Formula  Symmetry  System  Theory  Remark  Work function φ [eV]
(110)-oriented HfInSc2 surface  P4/mmm  film 6.9 angstroms in thickness  DFT-PBEsol  -  3.81
Hf8Sn  I4/mmm  (100) surface, 9.5 Å film  HISS  -  3.53
(11-20)-oriented AlAuHf surface  P63/mmc  film 6.7 angstroms in thickness  DFT-PBEsol  -  4.69
(110)-oriented Nb2Te surface  C2/m  film 10.2 angstroms in thickness  DFT-PBEsol  -  3.76
La2Ni2Ga  C2/c  (010) surface, 11.0 Å film  DFT-r2SCAN  -  2.96
(110)-oriented Heusler NbNi2Sn surface  -  film 13.0 angstroms in thickness  DFT (LDA)  -  4.77
RhSbSe4  -  I-on-Se substitution (next to 1 Rh and 2 Sb) in a sheet, 1/24 substitution  DFT-r2SCAN  -  4.98
BaPt4Si4  I4/m  (100) surface, 16.9 Å film  optPBE-vdW  -  4.39
Ge2Pt2Zn  -  (11-20)-cut slab, ~9 Å thick, indexed on the ordered crystal's axes, outermost Pt replaced by Ag  DFT-r2SCAN  -  4.35
(10-10)-oriented AgAl2Co surface  P-3m1  film 9.8 angstroms in thickness  PBEsol+SOC  -  4.29
(001)-oriented RhTa surface  P4/nmm  film 17.9 angstroms in thickness  PBEsol+SOC  -  3.67
BaGeAs  P-6m2  (11-20) surface, 13.7 Å film  DFT-PBEsol  -  3.30
Hf2AgCu  P4mm  (110) surface, 11.7 Å film  r2SCAN+SOC  -  4.33
(100)-oriented BiCaCu surface  P4/nmm  film 11.3 angstroms in thickness  DFT-PBEsol  -  3.27
(100)-oriented CGeY3 surface  Cmcm  film 3.7 angstroms in thickness  DFT-HSE06  doubtful: the cells may differ in a second way, such as a distortion that only some of them made, so their differences needn't come from the stated change  2.67
V2Te3  -  Bi substituting for Te (site 1 of 3) in a sheet, 5.56% Bi  BEEF-vdW  doubtful  4.73